Computed values

With HSE06, we obtain for vanadium (V, which isn't a vacancy) on Ga's site in zinc-blende GaAs (F-43m) a minimum V–As interatomic distance in charge state 0 of 2.45 angstrom, an off-centre displacement of the V atom at charge 0 of 0.09 angstrom, a minimum V–As interatomic distance in charge state -1 of 2.48 angstrom and an off-centre displacement of the V atom at charge -1 of 0.10 angstrom.